Calculated properties

crystal & theory & remark & activation energy Ea (reference: reactants adsorbed separately) [eV] \\
\hline
CH3NC(CH3)NCH2* + O* -> CH3NC(CH3)NCH* + OH* on Ru (10-15) & r²SCAN+rVV10//rev-vdW-DF2 & the same calculation in rev-vdW-DF2 missed its lab check & 1.82 \\